Calculated properties

Crystal, Space group, System, Functional, Remark, Result
monoclinic PbSi3C3Sn, #6, -, PBEsol, -, density of states within about 0.2 eV of the Fermi level 0.279 states/eV per atom
tetragonal copper gallium scandium sulfide Cu2GaScS4, #121, on the lattice of Cu2GaAlS4, PBEsol, doubtful, mean electronic relative permittivity 8.637; long-wavelength refractive index (mean over directions) 2.939